Computed values

Crystal	Space group	Functional	Remark	Formation energy per atom [eV/atom]
CdK<sub>2</sub>GeTe<sub>4</sub>	I-42m, tetragonal	SCAN	doubtful: it includes the strain energy of another functional's geometry	-0.68
Ru<sub>3</sub>MoSi<sub>2</sub>	P4/mmm, tetragonal	RPA@r2SCAN	-	-0.42